## Cd3Sr (P63/mmc, hexagonal)
DFT-r2SCAN results
E_form: -0.27 eV per atom